crystal	case	theory	remark	core-level Ge 2p binding-energy shift (relative to the perfect crystal) [eV]
diamond-cubic Ge	Li in an interstitial position, at the measured lattice, charge +1, atom: Ge with 4 Ge at 2.44 to 2.50 Å and 1 Li at 2.53 Å, 2.5 Å from the defect	PBEsol ΔSCF on r2SCAN geometries	such values missed their lab check; one k-point can split like atoms by about 0.3 eV	0.31